- a-InGaZnO4 (cooling rate 270 K/ps), Zn atom (bonded to 4 O; 3.99 Å from the defect) at an O vacancy (charge 0; the missing O was bonded to 1 In and 2 Ga; nearest metals Ga at 1.4 Å, Ga at 1.5 Å, In at 2.3 Å, In at 3.3 Å and In at 3.7 Å): r²SCAN (remark: such values missed their lab check; a learned potential made the glass; includes a lasting rearrangement of the glass) QCC C_Q for Zn-67 33.3 MHz, asymmetry parameter of the nuclear quadrupole interaction 0.84
- a-InGaZnO (In:Ga:Zn = 4:2:3), Zn atom (bonded to 4 O; 3.29 Å from the defect) at an O vacancy holding one H (charge -1; as H on metal; the missing O was bonded to 1 In, 1 Ga and 1 Zn; nearest metals Ga at 1.4 Å, In at 1.8 Å, Zn at 2.2 Å, In at 3.2 Å and Zn at 3.3 Å): HSE06 on r2SCAN geometries (remark: such values missed their lab check; a learned potential made the glass; it may ionize in a larger cell; metals trap two of the electrons, and in HSE06 such forms are almost never as stable as charge +1) QCC C_Q for Zn-67 -22.8 MHz
- amorphous In-Ga-Zn oxide (In:Ga:Zn = 1:3:6), Zn atom (neighbours O at 2.01, 2.04, 2.05 and 2.33 Å; H at 1.64 Å; nearest metal Zn at 2.67 Å; 1.64 Å from the defect) at interstitial H (charge -1; as H on metal; nearest metals Zn at 1.6 Å, Zn at 1.7 Å, Zn at 2.7 Å, Zn at 3.0 Å and Zn at 3.0 Å): r²SCAN (remark: such values missed their lab check; a learned potential made the glass; usually not the lowest form at this charge; the sign means little, as η is near 1) QCC C_Q for Zn-67 -19.6 MHz, asymmetry parameter of the nuclear quadrupole interaction 0.93
- amorphous In-Ga-Zn oxide (In:Ga:Zn = 1:3:2), Zn atom (bonded to 4 O; 3.38 Å from the defect) at interstitial H (charge -1; as H on metal; nearest metals Ga at 1.6 Å, Ga at 2.5 Å, Zn at 2.8 Å, Zn at 2.9 Å and Zn at 3.4 Å): HSE06 on r2SCAN geometries (remark: such values missed their lab check; a learned potential made the glass; usually not the lowest form at this charge; includes a lasting rearrangement of the glass) QCC C_Q for Zn-67 -19.0 MHz